Computed values

With r2SCAN+rVV10, we obtain for SrTiO<sub>3</sub> (perovskite, 4 f.u. cell, 1 Ba in place of Sr) ((111) film biaxially strained by +2%, Pm structure) (remark: not checked against measurements; for one orientation of the dopants) an average length of the bonds to barium of 2.823 Å, a shortest nearest-neighbour bond length at Ba sites of 2.728 Å, a CN_eff(Ba) of 11.9, a largest barium shift from the ideal position of 0.10 Å, an average length of the bonds to strontium of 2.783 Å and a shortest nearest-neighbour bond length at Sr sites of 2.666 Å. Calculations on BaTiO<sub>3</sub> in its perovskite form (P4mm phase, (001) film, biaxial strain of -2%) with r2SCAN+rVV10 (remark: not checked against measurements) yield an average length of the bonds to barium of 2.818 Å, a shortest nearest-neighbour bond length at Ba sites of 2.781 Å, a CN_eff(Ba) of 11.8, a largest barium shift from the ideal position of 0.12 Å, an average length of the bonds to titanium of 1.943 Å and a shortest nearest-neighbour bond length at Ti sites of 1.825 Å. Calculations on BaTiO<sub>3</sub> (perovskite, 8 f.u. cell, 2 Sn in place of Ti) (stress-free monoclinic Cm structure, one SQS configuration) with r2SCAN+rVV10 (remark: not checked against measurements) yield an average length of the bonds to barium of 2.853 Å, a shortest nearest-neighbour bond length at Ba sites of 2.773 Å, a CN_eff(Ba) of 11.9, a largest barium shift from the ideal position of 0.10 Å, an average length of the bonds to tin of 2.059 Å and a shortest nearest-neighbour bond length at Sn sites of 2.033 Å. Calculations on perovskite SrTiO3 with 3 Ba for Sr in 4 formula units (lowest arrangement found, (001) film at -2% biaxial strain, space group P4mm) with r2SCAN+rVV10 (remark: not checked against measurements; for one orientation of the dopants) yield an average length of the bonds to barium of 2.803 Å, a shortest nearest-neighbour bond length at Ba sites of 2.751 Å, a CN_eff(Ba) of 11.8, a largest barium shift from the ideal position of 0.11 Å, an average length of the bonds to strontium of 2.766 Å and a shortest nearest-neighbour bond length at Sr sites of 2.688 Å.